{"compound": "amorphous In-Zn oxide (In:Zn = 1:3)", "system": "Zn atom (bonded to 5 O; to 4 O without the defect; 3.71 Å from the defect) at an O vacancy with one H 3.0 Å away (charge -1; as H on metal; the missing O was bonded to 1 In and 3 Zn; the metals nearest to the vacant site are Zn at 1.4 Å, Zn at 1.5 Å, In at 2.1 Å, Zn at 2.5 Å and Zn at 3.2 Å)", "method": "LAK on r2SCAN geometries", "remark": "such values missed their lab check; a learned potential made the glass; it may ionize in a larger cell; metals trap two of the electrons, and in HSE06 such forms are almost never as stable as charge +1", "⁶⁷Zn quadrupole coupling constant (C_Q) [MHz]": -18.6}
{"compound": "gallium zinc oxide (amorphous, 1 Ga per 1 Zn)", "system": "Zn atom (bonded to 4 O; to 5 O without the defect; 2.42 Å from the defect) at interstitial H (charge -1; as H on metal; nearest metals Zn at 1.6 Å, Zn at 2.2 Å, Zn at 2.4 Å, Zn at 2.8 Å and Ga at 2.8 Å)", "method": "LAK on r2SCAN geometries", "remark": "such values missed their lab check; a learned potential made the glass; usually not the lowest form at this charge; includes a lasting rearrangement of the glass", "⁶⁷Zn quadrupole coupling constant (C_Q) [MHz]": 36.7}
{"compound": "gallium zinc oxide (amorphous, 1 Ga per 5 Zn)", "system": "Zn atom (bonded to 4 O; 3.31 Å from the defect) at an O vacancy holding one H (charge -1; as H on metal; the missing O was bonded to 1 Ga and 3 Zn; nearest metals Ga at 1.7 Å, Zn at 1.8 Å, Zn at 2.3 Å, Zn at 2.6 Å and Zn at 3.1 Å)", "method": "HSE06 on r2SCAN geometries", "remark": "such values missed their lab check; a learned potential made the glass; it may ionize in a larger cell; metals trap two of the electrons, and in HSE06 such forms are almost never as stable as charge +1", "⁶⁷Zn quadrupole coupling constant (C_Q) [MHz]": 15.3}
{"compound": "amorphous 2:1:3 indium-gallium-zinc oxide", "system": "Zn atom (bonded to 4 O at 1.98 to 2.09 Å), defect-free, quenched sample 7", "method": "r2SCAN with semicore states", "remark": "such values missed their lab check; a learned potential made the glass", "⁶⁷Zn quadrupole coupling constant (C_Q) [MHz]": -19.4}
{"compound": "amorphous In-Zn oxide (In:Zn = 2:1)", "system": "Zn atom (bonded to 4 O; 3.10 Å from the defect) at an O vacancy (charge +2; the missing O was bonded to 3 In; nearest metals In at 2.3 Å, In at 2.3 Å, In at 2.4 Å, Zn at 3.1 Å and In at 3.6 Å)", "method": "LAK on r2SCAN geometries", "remark": "such values missed their lab check; a learned potential made the glass", "⁶⁷Zn quadrupole coupling constant (C_Q) [MHz]": 17.2}
{"compound": "amorphous 1:2:1 indium-gallium-zinc oxide", "system": "Zn atom (bonded to 4 O; 2.90 Å from the defect) at interstitial H (charge +1; as a hydroxyl; nearest metals Zn at 2.4 Å, Ga at 2.5 Å, In at 2.7 Å, Zn at 2.8 Å and Zn at 2.9 Å)", "method": "LAK on r2SCAN geometries", "remark": "such values missed their lab check; a learned potential made the glass", "⁶⁷Zn quadrupole coupling constant (C_Q) [MHz]": -24.4}
{"compound": "indium zinc oxide (amorphous, 5 In per 1 Zn)", "system": "Zn atom (bonded to 4 O; 3.41 Å from the defect) at an O vacancy with one H 3.4 Å away (charge -1; as H on metal; the missing O was bonded to 3 In and 1 Zn; the metals nearest to the vacant site are In at 1.7 Å, In at 2.0 Å, In at 2.4 Å, In at 2.5 Å and Zn at 3.7 Å)", "method": "DFT (r2SCAN)", "remark": "such values missed their lab check; a learned potential made the glass; the structure isn't a minimum in HSE06; it may ionize in a larger cell; metals trap two of the electrons, and in HSE06 such forms are almost never as stable as charge +1", "⁶⁷Zn quadrupole coupling constant (C_Q) [MHz]": 22.8, "EFG asymmetry parameter η": 0.83}
{"compound": "indium zinc oxide (amorphous, 1 In per 2 Zn)", "system": "Zn atom (bonded to 3 O and 1 H; to 4 O without the defect; 1.69 Å from the defect) at an O vacancy holding one H (charge -1; as H on metal; the missing O was bonded to 4 Zn; nearest metals Zn at 1.8 Å, Zn at 1.8 Å, Zn at 2.0 Å, Zn at 2.1 Å and Zn at 2.9 Å)", "method": "LAK on r2SCAN geometries", "remark": "such values missed their lab check; a learned potential made the glass; it may ionize in a larger cell; metals trap two of the electrons, and in HSE06 such forms are almost never as stable as charge +1", "⁶⁷Zn quadrupole coupling constant (C_Q) [MHz]": -15.6}
{"compound": "amorphous In-Zn oxide (In:Zn = 1:5)", "system": "Zn atom (bonded to 4 O; 2.62 Å from the defect) at interstitial H (charge +1; as a hydroxyl; nearest metals Zn at 2.4 Å, Zn at 2.4 Å, Zn at 2.6 Å, Zn at 2.6 Å and In at 2.7 Å)", "method": "HSE06 on r2SCAN geometries", "remark": "such values missed their lab check; a learned potential made the glass", "⁶⁷Zn quadrupole coupling constant (C_Q) [MHz]": 17.3}
{"compound": "gallium zinc oxide (amorphous, 2 Ga per 1 Zn)", "system": "Zn atom (bonded to 4 O at 1.90 to 2.03 Å), defect-free, quenched sample 7", "method": "r2SCAN with semicore states", "remark": "such values missed their lab check; a learned potential made the glass", "⁶⁷Zn quadrupole coupling constant (C_Q) [MHz]": 25.5}
{"compound": "amorphous 5:1:6 indium-gallium-zinc oxide", "system": "Zn atom (bonded to 4 O; 3.76 Å from the defect) at interstitial H (charge -1; as H on metal; nearest metals Zn at 1.7 Å, In at 1.9 Å, Zn at 2.2 Å, Zn at 3.3 Å and Zn at 3.3 Å)", "method": "LAK on r2SCAN geometries", "remark": "such values missed their lab check; a learned potential made the glass; usually not the lowest form at this charge", "⁶⁷Zn quadrupole coupling constant (C_Q) [MHz]": 14.8}
{"compound": "non-crystalline InGaZnO₄ formed by cooling at 3 kelvin per picosecond", "system": "Zn atom (bonded to 3 O and 1 H; to 4 O without the defect; 1.65 Å from the defect) at an O vacancy holding one H (charge -1; as H on metal; the missing O was bonded to 2 In and 1 Zn; nearest metals In at 1.8 Å, In at 1.9 Å, Zn at 2.2 Å, Ga at 3.3 Å and Zn at 3.5 Å)", "method": "HSE06 on r2SCAN geometries", "remark": "such values missed their lab check; a learned potential made the glass; it may ionize in a larger cell; metals trap two of the electrons, and in HSE06 such forms are almost never as stable as charge +1; the sign means little, as η is near 1", "⁶⁷Zn quadrupole coupling constant (C_Q) [MHz]": -28.8}
{"compound": "amorphous Ga-Zn oxide (Ga:Zn = 5:1)", "system": "Zn atom (neighbours O at 1.88, 1.91, 2.01 and 2.31 Å; nearest metal Ga at 2.89 Å; 2.7 Å from the defect) at interstitial H (charge +1; as a hydroxyl; nearest metals Ga at 2.4 Å, Ga at 2.4 Å, Ga at 2.6 Å, Zn at 2.7 Å and Zn at 3.1 Å)", "method": "LAK on r2SCAN geometries", "remark": "such values missed their lab check; a learned potential made the glass; the sign means little, as η is near 1", "⁶⁷Zn quadrupole coupling constant (C_Q) [MHz]": -38.3, "EFG asymmetry parameter η": 0.99}
{"compound": "amorphous In-Ga-Zn oxide (In:Ga:Zn = 1:3:6)", "system": "Zn atom (bonded to 4 O; 2.34 Å from the defect) at an O vacancy holding one H (charge -1; as H on metal; the missing O was bonded to 1 In, 1 Ga and 2 Zn; nearest metals Zn at 1.9 Å, Zn at 2.0 Å, Ga at 2.0 Å, In at 2.2 Å and Zn at 2.8 Å)", "method": "DFT (r2SCAN)", "remark": "such values missed their lab check; a learned potential made the glass; it may ionize in a larger cell; metals trap two of the electrons, and in HSE06 such forms are almost never as stable as charge +1", "⁶⁷Zn quadrupole coupling constant (C_Q) [MHz]": 31.1, "EFG asymmetry parameter η": 0.25}
{"compound": "amorphous 2:1:2 indium-gallium-zinc oxide", "system": "Zn atom (bonded to 4 O at 1.91 to 2.09 Å), defect-free, quenched sample 7", "method": "LAK on r2SCAN geometries", "remark": "such values missed their lab check; a learned potential made the glass; the sign means little, as η is near 1", "⁶⁷Zn quadrupole coupling constant (C_Q) [MHz]": -26.5}
{"compound": "amorphous In-Ga-Zn oxide (In:Ga:Zn = 1:1:4)", "system": "Zn atom (neighbours O at 1.89, 1.90 and 1.91 Å; nearest metal Ga at 3.16 Å; 2.19 Å from the defect) at an O vacancy (charge +2; the missing O was bonded to 2 In and 2 Zn; nearest metals Zn at 2.2 Å, Zn at 2.2 Å, Ga at 2.7 Å, In at 2.8 Å and In at 2.9 Å)", "method": "DFT (r2SCAN)", "remark": "such values missed their lab check; a learned potential made the glass", "⁶⁷Zn quadrupole coupling constant (C_Q) [MHz]": 51.7, "EFG asymmetry parameter η": 0.26}
{"compound": "amorphous 1:1:2 indium-gallium-zinc oxide", "system": "Zn atom (bonded to 4 O; 3.72 Å from the defect) at an O vacancy (charge +2; the missing O was bonded to 1 In and 2 Zn; nearest metals Zn at 2.0 Å, Zn at 2.4 Å, In at 2.7 Å, Ga at 3.1 Å and Ga at 3.5 Å)", "method": "LAK on r2SCAN geometries", "remark": "such values missed their lab check; a learned potential made the glass", "⁶⁷Zn quadrupole coupling constant (C_Q) [MHz]": 48.1}
{"compound": "amorphous 3:1:1 indium-gallium-zinc oxide", "system": "Zn atom (neighbours O at 1.92, 1.98 and 1.99 Å; H at 1.63 Å; nearest metal In at 3.15 Å; 1.63 Å from the defect) at interstitial H (charge -1; as H on metal; nearest metals Zn at 1.6 Å, In at 1.9 Å, In at 2.3 Å, Zn at 3.0 Å and Zn at 3.5 Å)", "method": "LAK on r2SCAN geometries", "remark": "such values missed their lab check; a learned potential made the glass; usually not the lowest form at this charge", "⁶⁷Zn quadrupole coupling constant (C_Q) [MHz]": 17.2, "EFG asymmetry parameter η": 0.51}
{"compound": "gallium zinc oxide (amorphous, 1 Ga per 2 Zn)", "system": "Zn atom (bonded to 4 O; 3.36 Å from the defect) at an O vacancy (charge +2; the missing O was bonded to 2 Ga and 2 Zn; nearest metals Zn at 2.1 Å, Ga at 2.2 Å, Ga at 2.5 Å, Zn at 2.6 Å and Zn at 3.1 Å)", "method": "DFT (r2SCAN)", "remark": "such values missed their lab check; a learned potential made the glass; includes a lasting rearrangement of the glass", "⁶⁷Zn quadrupole coupling constant (C_Q) [MHz]": 33.0, "EFG asymmetry parameter η": 0.65}
{"compound": "amorphous 5:1:3 indium-gallium-zinc oxide", "system": "Zn atom (bonded to 5 O; to 4 O without the defect; 2.39 Å from the defect) at interstitial H (charge -1; as a hydroxyl; nearest metals Zn at 2.3 Å, Zn at 2.4 Å, In at 2.5 Å, Zn at 2.7 Å and Ga at 2.8 Å)", "method": "LAK on r2SCAN geometries", "remark": "such values missed their lab check; a learned potential made the glass; the structure isn't a minimum in HSE06; it may ionize in a larger cell; metals trap two of the electrons, and in HSE06 such forms are almost never as stable as charge +1; includes a lasting rearrangement of the glass; the sign means little, as η is near 1", "⁶⁷Zn quadrupole coupling constant (C_Q) [MHz]": -14.9}
{"compound": "amorphous 4:1:1 indium-gallium-zinc oxide", "system": "Zn atom (bonded to 4 O; 3.52 Å from the defect) at an O vacancy with one H 4.0 Å away (charge -1; as H on metal; the missing O was bonded to 4 In; the metals nearest to the vacant site are In at 1.7 Å, In at 1.9 Å, In at 2.0 Å, Zn at 3.7 Å and Ga at 3.8 Å)", "method": "HSE06 on r2SCAN geometries", "remark": "such values missed their lab check; a learned potential made the glass; metals trap two of the electrons, and in HSE06 such forms are almost never as stable as charge +1; the sign means little, as η is near 1", "⁶⁷Zn quadrupole coupling constant (C_Q) [MHz]": -13.8}
{"compound": "amorphous 1:3:2 indium-gallium-zinc oxide", "system": "Zn atom (bonded to 4 O; 2.89 Å from the defect) at interstitial H (charge +1; as a hydroxyl; nearest metals Ga at 2.3 Å, Ga at 2.4 Å, Zn at 2.5 Å, Zn at 2.9 Å and Ga at 3.1 Å)", "method": "DFT (r2SCAN)", "remark": "such values missed their lab check; a learned potential made the glass; includes a lasting rearrangement of the glass", "⁶⁷Zn quadrupole coupling constant (C_Q) [MHz]": 14.8, "EFG asymmetry parameter η": 0.83}
{"compound": "amorphous 2:1:1 indium-gallium-zinc oxide", "system": "Zn atom (bonded to 4 O; 3.38 Å from the defect) at an O vacancy holding one H (charge +1; as H on metal; the missing O was bonded to 1 In and 2 Ga; nearest metals Ga at 1.7 Å, Ga at 2.2 Å, In at 2.3 Å, In at 3.0 Å and Zn at 3.4 Å)", "method": "DFT (r2SCAN)", "remark": "such values missed their lab check; a learned potential made the glass", "⁶⁷Zn quadrupole coupling constant (C_Q) [MHz]": 22.8, "EFG asymmetry parameter η": 0.88}